{"compound": "PtAuSn₈", "space_group": "#21", "method": "PET-MAD-S 1.6 (machine-learned potential)", "shear modulus (Hill average) [GPa]": 22.08, "Young's modulus (Hill average) [GPa]": 58.30}
{"compound": "WSiC2", "space_group": "P63mc", "system": "(11-20) surface, 7.7 Å film", "method": "r2SCAN+SOC", "remark": "doubtful: it includes the strain energy of another functional's geometry", "surface energy [J/m²]": 2.09}
{"compound": "ZrTiSi2", "space_group": "Pmn21", "system": "(100) surface, 9.3 Å film", "method": "DFT-PBE", "mean distance to the nearest neighbour [Å]": 2.513, "distance between the film's outermost nuclei [Å]": 7.603, "shortest distance between two atoms [Å]": 2.393}
{"compound": "PtNiGeSi(010) surface", "space_group": "#11", "system": "5.4 Å film", "method": "DFT-PBE", "density of states within about 0.2 eV of the Fermi level [states/eV per atom]": 0.570}